Within HISS, GaNaO2 (I-42d, #122) (remark: without LO-TO splitting) is found to have a highest-frequency Γ mode without LO–TO splitting of 785 cm⁻¹.
Within PET-MAD-S 1.6 (machine-learned potential), Pb3Si3Sn2 (Cmm2, #35) (+0.5% (001) biaxial strain) is found to have a volume of 31.2 Å^3/atom.
AlAs3BIn (P3m1, #156) was studied in MACE-MPA-0 (machine-learned potential), where its lowest optical phonon frequency at Γ (imaginary shown as negative) equals 46.87 cm⁻¹.
Ca2CoN2Ni (Pmmm, #47) was studied in DFT-LDA, where its density of states within about 0.4 eV of the Fermi energy equals 0.601 states/eV per atom.
Within DFT (PBEsol), Cd5PbSe6 (C2/m, #12) is found to have a volume of 23.2 Å^3/atom.
ordered Cs1.5K0.5AuAs0.5P0.5 (Pm, #6) (-1% (001) biaxial strain) was studied in DFT (PBEsol), where its volume equals 32.7 Å^3/atom.
Within DFT (PBEsol), Be2Cd3STe4 (Imm2, #44) (P = 2 GPa) (remark: without LO-TO splitting) is found to have a highest-frequency Γ mode without LO–TO splitting of 552 cm⁻¹.
TiRuCN (Pmm2) was studied in r²SCAN+SOC, where its volume equals 9.8 Å^3/atom.